DFT results

formula; system; theory; remark; initial-state O 1s core-level binding energy shift relative to the O average in the defect-free film [eV]; initial-state O 1s core-level binding energy shift relative to the same atom in the defect-free structure [eV]
amorphous InGaZnO4; "O atom (bonded to 1 In, 2 Ga and 1 Zn; 3.79 Å from the defect) at interstitial H (charge -1; as H on metal; nearest metals Zn at 1.7 Å, Ga at 1.7 Å, Zn at 2.7 Å, Ga at 3.2 Å and Ga at 3.2 Å)"; r2SCAN; "not checked against measurements; a learned potential made the glass; usually not the lowest form at this charge; without the cell's charged background, about 0.2 eV higher per unit of positive charge; with the core hole its sign may differ"; 0.34; 0.06
amorphous InZnO_x (In/Zn = 1/3); "O atom (bonded to 1 In and 3 Zn; 2.70 Å from the defect) at an O vacancy holding one H (charge +1; as H on metal; the missing O was bonded to 3 In and 1 Zn; nearest metals Zn at 2.0 Å, In at 2.1 Å, In at 2.2 Å, In at 2.7 Å and Zn at 2.8 Å)"; r2SCAN; "not checked against measurements; a learned potential made the glass; without the cell's charged background, about 0.2 eV higher per unit of positive charge; with the core hole its sign may differ"; 0.01; -0.01
amorphous InGaO_x (In/Ga = 1/1); "O atom (bonded to 1 In and 2 Ga; 3.09 Å from the defect) at interstitial H (charge +1; as a hydroxyl; nearest metals Ga at 2.4 Å, In at 2.7 Å, Ga at 2.8 Å, In at 2.9 Å and In at 3.1 Å)"; r2SCAN; "not checked against measurements; a learned potential made the glass; includes a lasting rearrangement of the glass; without the cell's charged background, about 0.2 eV higher per unit of positive charge; with the core hole its sign may differ"; -0.03; 0.12
amorphous-phase Ga2O3; "O atom (bonded to 3 Ga; 2.64 Å from the defect) at interstitial H (charge -1; as H on metal; nearest metals Ga at 1.5 Å, Ga at 3.0 Å, Ga at 3.1 Å, Ga at 3.1 Å and Ga at 3.2 Å)"; r2SCAN; "not checked against measurements; a learned potential made the glass; usually not the lowest form at this charge; without the cell's charged background, about 0.2 eV higher per unit of positive charge; with the core hole its sign may differ"; 0.29; -0.13